Simulation summary

Q: What does r2SCAN+rVV10 give for amorphous Si0.81Mg0.19O1.339N0.314 (remark: a learned potential made the glass)?
A: The density is 2.534 g/cm^3, the elastic modulus is 94.5 GPa, the average cation coordination number is 4.10, the average distance between bonded atoms is 1.738 Å and the formation energy is -2.54 eV per atom.